Calculated properties

inverse Heusler Fe2RuSi | r²SCAN | computed energy gap 0.00 eV
BaRh4Ge4 (I4/m, tetragonal), spin-unpolarized | r²SCAN | E_form -0.51 eV atom⁻¹
Sr2TaN3 (Cmc2_1, orthorhombic) | r²SCAN | magnetization M 0.00 μ_B/atom
K4BeSb2 (R-3m) | r2SCAN+rVV10 | E_form -0.48 eV atom⁻¹
TaRh2 (Pnma, orthorhombic) | r²SCAN | volume 15.1 A^3/atom
quadruple perovskite CaCu3Fe4O12 (Im-3, cubic) | r²SCAN | site magnetic moment (max.) 3.14 Bohr magnetons | magnetization 0.80 T | absolute DOS spin polarization at E_F 69 %
RuP4H4 (I222, orthorhombic) | HSE | computed energy gap 2.62 eV
PdICl (R-3, rhombohedral) | HSE | computed energy gap 1.72 eV
Ca2U2N5 (Cmcm) | r²SCAN | magnetization M 0.00 μ_B/atom
CdMnO2 (P3m1, trigonal) | r2SCAN+U | E_form -1.59 eV atom⁻¹
EuYN2 (P4/nmm) | r²SCAN | E_form -1.51 eV atom⁻¹
Li4ScMgBi3 (R3m, rhombohedral) | r2SCAN+rVV10 | E_form -0.62 eV atom⁻¹
CeTa4B4 (Immm, orthorhombic) | GGA-PBE | magnetization M 0.00 μ_B/atom
AcAu2 (I4/mmm) | r²SCAN | computed energy gap 0.00 eV
CsK2Cd3P3 (P-62m, hexagonal) | r²SCAN | ε_elec from r2SCAN 8.41
TlNb2MoF6 (R-3m, rhombohedral) | r2SCAN+U | mass per unit volume 6.29 g/cm^3 | energy relative to the most stable decomposition products 583 meV atom⁻¹ | density of states at the Fermi level 0.28 per eV per atom